{"compound": "WC-type tantalum(III) nitride(10-11) surface", "system": "top layer Ta, then N", "method": "r²SCAN", "vacuum work function [eV]": 4.1, "measured": "TaN (phase not stated): work function = 4.3 eV (film, approximate, gate metal)"}
{"compound": "Cu2InO4", "space_group": "I41/a", "system": "(110) surface, ending in O over 2 Cu", "method": "r²SCAN", "vacuum work function [eV]": 5.9}
{"compound": "La3NiSi3", "space_group": "Imm2", "system": "(011) surface, ending in La over Si and Si", "method": "r²SCAN", "vacuum work function [eV]": 2.4}
{"compound": "WC-type ZrSe", "space_group": "P-6m2", "system": "(10-10) surface, ending in Se over Zr", "method": "r²SCAN", "vacuum work function [eV]": 4.5}